MnCo5 [P-3m1] / r2SCAN meta-GGA / net moment: 2.14 μB per atom